Computed values

* rhombohedral calcium disilicide in R-3m, Ca-rich by 0.2 at.%: r2SCAN + dilute-defect thermodynamics (remark: this method missed its lab check on diffusion in compounds; a lower path may exist) effective activation energy of Ca vacancy diffusion along the c axis at 300 °C (formation + migration) 7.89 eV, effective activation energy of Si vacancy diffusion along the c axis at 300 °C (formation + migration) 5.46 eV, Q_eff for c-axis diffusion via divacancies at 300 °C, E_f + Em 5.95 eV, effective activation energy of Ca interstitial diffusion along the c axis at 300 °C (formation + migration) 5.53 eV
* CaSi in Cmcm, 0.2 at.% excess Si: r2SCAN + dilute-defect thermodynamics (remark: this method missed its lab check on diffusion in compounds; uses lower magnetic states in which it wasn't relaxed) Q_eff for Ca vacancy-mediated diffusion, ∥ b, 300 °C (E_f + Em) 1.52 eV
* Al4Ca in I4/mmm, 0.2 at.% excess Ca: PBEsol + dilute-defect thermodynamics (remark: the same calculation in r2SCAN missed its lab check on diffusion in compounds; a lower path may exist) Q_eff for basal-plane diffusion via Ca vacancies at 300 °C, E_f + Em 4.81 eV, Arrhenius activation energy of D⊥c for the Al antisite-vacancy pair at 300 °C, including defect formation and migration 6.08 eV, effective activation energy for divacancy-mediated diffusion in the basal plane at 300 °C (formation + migration) 4.06 eV, effective activation energy of diffusion perpendicular to the c axis at 300 °C, Ca interstitial mechanism, formation and migration included 3.40 eV